Calculations on a thin (001)-oriented layer of GaSc$_{2}$Sn$_{3}$ (with a thickness of about 8 Å, orientation given in the ordered crystal's own axes) with GGA-PBEsol (remark: doubtful) yield a density of states within about 0.2 eV of the Fermi level of 0.735 states/eV per atom.